Simulation summary

When Ca<sub>7</sub>Ge [#63] is calculated with PBE, the calculated E<sub>g</sub> is 0.00 eV.
When hexagonal LiSrPO<sub>4</sub> is calculated with HSE06, the calculated E<sub>g</sub> is 6.16 eV.
We ran HSE06 on K<sub>2</sub>As<sub>3</sub> [#69] and found that its calculated E<sub>g</sub> is 0.83 eV.
We ran r2SCAN+U on MnO [Pmn21] and found that its calculated E<sub>g</sub> is 0.80 eV. In experiments on MnO (Fm-3m), the band gap is 3.7 eV.